{"compound": "Sc7Sn2N6", "space_group": "P6_3/mmc", "method": "r²SCAN+rVV10", "net magnetic moment μ [Bohr magnetons per atom]": 0.00}
{"compound": "Ba5PS3", "space_group": "P2/m", "method": "r²SCAN+rVV10", "density [g/cm³]": 3.99, "energy above the lowest-energy combination of other phases [meV/atom]": 40, "atomization energy per atom [eV/atom]": 4.61}
{"compound": "(011) Cr3O5 surface", "space_group": "Cmcm", "method": "r²SCAN+rVV10", "workfunction [eV]": 4.56}
{"compound": "CoNi2Pd", "space_group": "P4/mmm", "method": "r²SCAN", "largest site-resolved magnetic moment [μB]": 2.16, "magnetic polarization J [T]": 0.96, "Fermi-level spin polarization magnitude [%]": 78, "energy of the lowest non-ferromagnetic order relative to the ferromagnetic state [meV per magnetic atom]": 73}
{"compound": "CsAgTe", "space_group": "P2_13", "method": "HSE06", "theoretical minimum direct band gap [eV]": 2.06, "theoretical band gap in the presence of spin-orbit coupling [eV]": 1.77}
{"compound": "SrIr4Al2Si2", "space_group": "P4/mmm", "method": "PBEsol", "compression modulus [GPa]": 174}
{"compound": "ZrSnSe4", "space_group": "Cmc2_1", "method": "rev-vdW-DF2", "volume [Å3/atom]": 26.5}
{"compound": "Fe2TiAl", "space_group": "Fm-3m", "system": "compare: mixture", "method": "BEEF-vdW", "E_f (BEEF-vdW) [eV/atom]": -0.415, "formation energy uncertainty from the BEEF-vdW ensemble [eV/atom]": 0.057, "ensemble uncertainty of the reaction energy for formation from the competing phases [meV/atom]": 43, "fraction of ensemble samples in which its formation from the competing phases is energetically favourable [%]": 97}
{"compound": "Cu15B16HSe31S", "space_group": "P1", "method": "r²SCANh", "density [g/cm³]": 5.59, "energy above the lowest-energy combination of other phases [meV/atom]": 15}
{"compound": "CuNb2O6", "space_group": "P2_1/c", "method": "HSE06", "theoretical bandgap energy [eV]": 3.72, "observed": "CuNb2O6 (phase not stated): band gap = 1.9 eV (powder, p-type, solution combustion synthesis, calcined at 600 C)"}
{"compound": "YCr4C4", "space_group": "P4_2/nmc", "method": "r²SCAN", "density [g/cm³]": 6.13, "energy above the lowest-energy combination of other phases [meV/atom]": 326, "atomization energy per atom [eV/atom]": 5.25, "density of states at the Fermi level [per eV per atom]": 0.32}
{"compound": "AgBiCu15Ga8Al7Te32", "space_group": "P-4", "method": "r²SCAN, from the elastic constants", "longitudinal sound velocity vl (polycrystalline average) [km/s]": 3.87, "S-wave velocity VS of the polycrystalline aggregate [km/s]": 2.03, "elastic Debye temperature [K]": 222}